compound  symmetry  case  theory  remark  result
glassy TiSi₂O₆  -  one NH3 molecule, at the minimum-energy site of one simulation cell, centre 2.26 Å from the closest atom of the guest-free glass, closest contact H···O = 1.79 Å  rev-vdW-DF2 on r²SCAN+rVV10 geometries  not checked against measurements; a learned potential made the glass; bonds of the glass change  insertion energy (from the gas phase, negative when bound) -1.44 eV
added Rh atom in a-Ta₃N₅  -  q = +3, EF = Eg/2 above the VBM, average of the lowest-energy sites of all cells  r²SCAN+rVV10 on r²SCAN geometries  not checked against measurements; a learned potential made the glass  solution energy relative to bulk Rh -0.55 eV; solution energy with a gas-phase Rh atom as reference -6.34 eV
WN  Pm-3m  Ge on N's site  optB86b-vdW on r²SCAN geometries  not checked against measurements  Ge impurity formation energy, referenced to bulk Ge and N₂ 4.94 eV
Al₃Sc  Pm3̄m  substitutional cadmium impurity at the scandium site (CdSc), chemical potentials bounded by the elemental phases or spontaneous vacancy formation, competing compounds not considered  optB86b-vdW on r²SCAN geometries  not checked against measurements  dissolution energy of Cd from bulk Cd (Al-rich) 1.39 eV; dissolution energy of Cd from bulk Cd (Sc-rich) 3.31 eV
extra Ta atom in organosilicate glass (SiCOH) with CH₂ as a quarter of its bridges  -  q = +2, EF = Eg/2 above the VBM, average of the lowest-energy sites of all cells  r²SCAN+rVV10 on r²SCAN geometries  not checked against measurements; the glass is a bond-switching model  solution energy relative to bulk Ta 5.70 eV; solution energy with a gas-phase Ta atom as reference -2.61 eV
TaB₂  P6/mmm  Cl at a vacancy trap on the B sublattice, Cl neighboring 1 B, incl. B vacancy formation, μ_Cl from Cl₂(g), μ_B from pure B  DFT (r2SCAN)  not checked against measurements; the real crystal is probably full of vacancies, unlike this ideal one  solution energy E_sol excluding zero-point energy 8.14 eV; ZPE-corrected solution energy 8.18 eV
NbC  Fm-3m  interstitial Sn  PBEsol on r²SCAN geometries  not checked against measurements; the ideal crystal is unstable in this method; it pushes an atom of C off its site  solution energy of Sn relative to bulk Sn 11.22 eV
added Ru atom in a-GeSe  -  q = +4, EF = Eg/2 above the VBM, average of the lowest-energy sites of all cells  r²SCAN+rVV10 on r²SCAN geometries  not checked against measurements; a learned potential made the glass; charge or spin leaves the guest in some cells  solution energy relative to bulk Ru 1.20 eV; solution energy with a gas-phase Ru atom as reference -5.47 eV